Simulation summary

| Crystal | Space group | Case | Method | Remark | Result | experiment |
|---|---|---|---|---|---|---|
| elemental silicon-I | - | - | HSE06@PBE | - | calculated energy gap 1.12 eV | band gap 1.12 eV (cubic, 298 K) |
| ScCu2AlO4 | P-3m1 | neutral Sc vacancy, 32-atom cell, from the pure elements | LAK | doubtful: it includes the strain energy of another functional's geometry | defect formation enthalpy ΔHf 10.73 eV | - |
| (11-20) rhombohedral TiTaC₂ surface | R-3m, no. 166 | film 7.7 angstroms in thickness | DFT-PBEsol | - | work function φ 4.00 eV | - |
| 1T-hafnium(IV) sulfide | - | atomically thin sheet, N = 4 layers | DFT (r2SCAN) | - | electron affinity 5.22 eV | - |
| C15 ScAl₂ | - | - | DFT-PBE | doubtful | DOS near EF (about ±0.4 eV) 0.542 states/eV per atom | - |
| (110) zinc-blende boron monoarsenide surface | - | film 16.9 angstroms in thickness | PET-MAD-S 1.6 (machine-learned potential) | - | γ_surf 1.60 J m⁻² | - |
| hexagonal NbSSe | P6₃mc, no. 186 | atomically thin sheet, N = 2 layers | PBE+D3(BJ) | doubtful | work function φ 5.85 eV | - |
| Li3BiS3 | R3c | Pb substituting for Bi, 12.5% Pb | DFT-PBEsol | - | unit cell dimension a 10.76 Å; c-axis length 7.981 Å; mean dopant–neighbour distance over the 3 closest atoms 2.625 Å; change in average atomic volume -0.031 % | - |